Computed values

compound & space group & theory & calculated band gap Eg [eV] \\
\hline
Pd3Zn23 & R3m & r²SCAN & 0.0 \\
Y5Si3H & P63/mcm & r²SCAN & 0.0 \\